{"formula": "tetragonal C4GeSi3Ta2", "sg": "I-4m2", "case": "-3% (110) biaxial strain", "xc": "MS-PBEl", "density of states within about 0.2 eV of the Fermi energy [states/eV per atom]": 0.525, "average of the two in-plane principal stresses (tension taken as positive) [GPa]": -7.289}
{"formula": "hexagonal NiSn", "sg": "P63/mmc", "case": "lattice fixed to that of IrSn", "xc": "PBEsol", "density of states within about 0.2 eV of the Fermi energy [states/eV per atom]": 0.679, "highest spin moment of any atom [μ_B]": 0.000}
{"formula": "Hf2SnN", "sg": "R-3m", "case": "on the lattice of Ti2SnN", "xc": "mBEEF", "density of states within about 0.2 eV of the Fermi energy [states/eV per atom]": 0.394, "average Fermi velocity [10⁵ m/s]": 6.836}
{"formula": "VNi6Bi", "sg": "P4/mmm", "case": "-3% biaxial strain in the (001) plane", "xc": "N12", "density of states within about 0.2 eV of the Fermi energy [states/eV per atom]": 0.761, "E_strain [meV/atom]": 17.77, "average of the two in-plane principal stresses (tension taken as positive) [GPa]": -8.435}
{"formula": "PbSi7", "sg": "P3m1", "xc": "r²SCAN+SOC", "density of states within about 0.2 eV of the Fermi energy [states/eV per atom]": 0.139}
{"formula": "L21 Ru2SnTi", "xc": "LDA (VWN)", "density of states within about 0.2 eV of the Fermi energy [states/eV per atom]": 0.150, "average Fermi velocity [10⁵ m/s]": 2.123}
{"formula": "tetragonal Au2BaGa2", "sg": "I4/mmm", "xc": "LDA", "density of states within about 0.2 eV of the Fermi energy [states/eV per atom]": 0.571}
{"formula": "Ir2Pt", "sg": "Immm", "case": "on the lattice of Ir2Ni", "xc": "HISS+SOC", "density of states within about 0.2 eV of the Fermi energy [states/eV per atom]": 0.645, "average Fermi velocity [10⁵ m/s]": 6.378}
{"formula": "trigonal Pt2S2Se4Ti", "sg": "P3m1", "case": "-1% (0001) biaxial strain", "xc": "r²SCAN+D3(BJ)", "density of states within about 0.2 eV of the Fermi energy [states/eV per atom]": 0.181, "E_strain [meV/atom]": 2.167, "average of the two in-plane principal stresses (tension taken as positive) [GPa]": -1.694}
{"formula": "tetragonal Al5CoLa", "sg": "P4/mmm", "xc": "AM05", "density of states within about 0.2 eV of the Fermi energy [states/eV per atom]": 0.278}
{"formula": "hexagonal PPdSc", "sg": "P-62m", "xc": "vdW-DF-C09", "density of states within about 0.2 eV of the Fermi energy [states/eV per atom]": 0.199}
{"formula": "Ba2Au", "sg": "I4/mmm", "xc": "r²SCAN+SOC", "density of states within about 0.2 eV of the Fermi energy [states/eV per atom]": 0.918, "average Fermi velocity [10⁵ m/s]": 3.752}
{"formula": "rhombohedral Hf2NZn", "sg": "R-3m", "xc": "optB86b-vdW", "density of states within about 0.2 eV of the Fermi energy [states/eV per atom]": 0.418, "average Fermi velocity [10⁵ m/s]": 4.352}
{"formula": "monoclinic AgIn4", "sg": "C2/m", "xc": "PBEsol", "density of states within about 0.2 eV of the Fermi energy [states/eV per atom]": 0.394, "Drude plasma energy ħω_p averaged over directions [eV]": 8.972, "ρ0λ averaged over transport directions [10⁻¹⁶ Ω m²]": 8.399}
{"formula": "Au2In2BiSb", "sg": "P-4m2", "case": "+3% biaxial strain in the (001) plane", "xc": "HSE06", "density of states within about 0.2 eV of the Fermi energy [states/eV per atom]": 0.316, "average of the two in-plane principal stresses (tension taken as positive) [GPa]": 2.088}
{"formula": "RhPtZnSn", "sg": "Pmmm", "xc": "HSE06", "density of states within about 0.2 eV of the Fermi energy [states/eV per atom]": 0.210, "polycrystalline shear modulus in the Voigt-Reuss-Hill approximation [GPa]": 67.58, "Hill Young's modulus EH [GPa]": 180.5, "isotropic Poisson ratio (VRH)": 0.336, "polycrystalline longitudinal elastic wave velocity vl [km s⁻¹]": 4.598, "shear sound speed (polycrystalline) [km s⁻¹]": 2.288}